First-principles data

DFT (r2SCAN) predicts that the (001) face of anti-Ruddlesden-Popper Sr4Sb2O has a γ_surf of 0.42 J m⁻².
r2SCAN+rVV10 gives the (001) face of tetragonal CuAl2SbTe2 [#119] a γ_surf of 0.44 J m⁻².
r2SCAN+rVV10 gives the (0001) face of hexagonal YSc2In3Se6 [#193] (remark: may be polar) a γ_surf of 0.65 J m⁻².
DFT (r2SCAN) gives the (31-2) surface of Ac2MgGeO6 [C2/m] a γ_surf of 1.50 J m⁻².
DFT (r2SCAN) predicts that the (0001) surface of CrRu11AlGe11 [P3] has a γ_surf of 1.77 J m⁻².
DFT (r2SCAN) gives the (11-2) face of monoclinic SrBeGeO4 [#9] (remark: may be polar) a γ_surf of 1.20 J m⁻².
DFT (r2SCAN) gives the (201) face of tetragonal ordered In0.5Ga0.5N [#115] (remark: may be polar) a γ_surf of 1.79 J m⁻².
DFT (r2SCAN) gives the (011) surface of Pt5Si3 [Pbam] (remark: perhaps lowered by a distortion) a γ_surf of 1.17 J m⁻².